First-principles data

Formula & Space group & System & Functional & Remark & Highest Γ-point phonon frequency [cm^-1] \\
\hline
Ta$_{6}$O & C2/m, monoclinic & - & MACE-MPA-0 (machine-learned potential) & without LO-TO splitting & 534 \\
Ta$_{4}$AlGe & I422, tetragonal & - & hybrid DFT (HSE06) & without LO-TO splitting & 429 \\
VP$_{4}$ (vanadium tetraphosphide) & C2/c, monoclinic & - & DFT-PBEsol & without LO-TO splitting & 502 \\
Zr4Ge2CN & P-3m1 & - & PET-OMat-S (machine-learned potential) & without LO-TO splitting & 559 \\
LaAgCuZn$_{3}$ & P$\bar{6}$m2, hexagonal & - & DFT-PBEsol & without LO-TO splitting & 217 \\
In$_{2}$GaSbAs$_{2}$ & I$\bar{4}$m2, tetragonal & - & DFT (r2SCAN) & without LO-TO splitting & 232 \\
Ba$_{2}$Rh$_{2}$Zn & R$\bar{3}$m, rhombohedral & under biaxial strain of -2.4% in the (0001) plane & DFT (r2SCAN) & without LO-TO splitting & 229 \\
LaAuSe$_{2}$ & Pnnm, orthorhombic & under biaxial strain of -3% in the (010) plane & DFT-PBEsol & without LO-TO splitting & 228 \\
Sr$_{2}$MgS$_{3}$ & P$\bar{3}$m1, trigonal & - & DFT-PBEsol & without LO-TO splitting & 311 \\
NiRhAl$_{2}$ & P3m1, trigonal & - & SevenNet-l3i5 (machine-learned potential) & without LO-TO splitting & 352 \\
MgWRh$_{2}$ & P4/mmm, tetragonal & under biaxial strain of +1.5% in the (100) plane & hybrid DFT (HSE06) & without LO-TO splitting & 271 \\
BeLiVO$_{4}$ & I$\bar{4}$, tetragonal & under biaxial strain of +0.75% in the (100) plane & DFT (r2SCAN) & without LO-TO splitting & 888 \\
BaBi$_{2}$O$_{4}$ & C2/m, monoclinic & under 3 GPa pressure & rVV10 & without LO-TO splitting & 618 \\
Nb2GaC MAX phase & P63/mmc & +2.4% biaxial strain in the (11-20) plane & DFT (r2SCAN) & without LO-TO splitting & 637 \\
HfNiRhIn & F-43m & - & hybrid DFT (HSE06) & without LO-TO splitting & 177 \\
Ba$_{4}$PtP & P2/m, monoclinic & (010) in-plane biaxial strain of +1%, no out-of-plane cell relaxation & hybrid DFT (HSE06) & without LO-TO splitting & 204 \\
InAlP2 & I-42d & -1.5% biaxial strain in the (001) plane & PET-OMat-S (machine-learned potential) & without LO-TO splitting & 437 \\
PbSi$_{7}$ & R3, rhombohedral & - & DFT-PBEsol & without LO-TO splitting & 471 \\
Sc2S3 & R-3c & +0.8% biaxial strain in the (11-20) plane & DFT-PBEsol & without LO-TO splitting & 340 \\
MoZn2Ga & P4/mmm & - & BLYP & without LO-TO splitting & 212 \\
Zr$_{2}$RhHg & P4/mmm, tetragonal & - & DFT-PBEsol & without LO-TO splitting & 180 \\
Ge5Sn3C6 & Cm & - & DFT-PBEsol & without LO-TO splitting & 1314 \\
Ge2STe & I-42d & - & DFT (r2SCAN) & without LO-TO splitting & 175 \\
FeB-type hafnium monosilicide & Pnma, orthorhombic & - & PET-OMAD-S (machine-learned potential) & without LO-TO splitting & 396 \\